When FeAg$_3$ in Pmm2 is calculated with PET-OMat-S (machine-learned potential), the formation enthalpy is 0.29 eV/atom.

We ran PBE on HfZrTaN$_3$ in P2$_1$/m and found that its formation enthalpy is -1.48 eV/atom.